DFT results

crystal; symmetry; system; functional; mean isomer shift against CaSnO3 or SnO2 [mm/s]
Nb12VSn3; #47; tin-119 Mössbauer spectra; r2SCAN; 1.42